Computed values

HSE06 hybrid DFT gives Hf4InC2As [P-6m2] (remark: doubtful: it includes the strain energy of another functional's geometry) a ΔEf of -0.95 eV per atom.